First-principles data

orthorhombic CoInSn (space group #62) was studied in DFT (r2SCAN), where its shear modulus equals 47 GPa and its Young's modulus equals 118 GPa.